WK2Br3Cl3 [Fmm2] by PBEsol (remark: doubtful: it includes the strain energy of another functional's geometry) → E_mix (ref. K2WCl6 and K2WBr6, both Fm-3m) 3.651 meV atom⁻¹